| compound | theory | minimum bond length from adsorbed-species oxygen to surface platinum [Å] | minimum bond length from adsorbed-species carbon to surface platinum [Å] | max. O-C bond length (adsorbate) [Å] | maximum C-C bond length within the adsorbate [Å] |
|---|---|---|---|---|---|
| OC(O)CC(O)O_ads on platinum (111) | rev-vdW-DF2 | 2.02 | 2.08 | 1.33 | 1.53 |